Simulation summary

W₂Si₃Ge(010) surface in No. 38, 6.9 Å film by optB86b-vdW → vacuum work function 4.51 eV